Computed values

When Ba2 Hf1 O9 Sr1 Ti2 [Cmmm] is calculated with HSEsol (remark: doubtful: it includes the strain energy of another functional's geometry), the mixing enthalpy with respect to Cmmm Ba2SrTi3O9 and Cmmm Ba2SrHf3O9 is 10.17 meV/atom.

When Ba2SrHf2TiO9 [Cmmm] is calculated with PBE (remark: doubtful: the cell and its end members may not have kept one structure), the mixing enthalpy with respect to Cmmm Ba2SrTi3O9 and Cmmm Ba2SrHf3O9 is 5.453 meV/atom.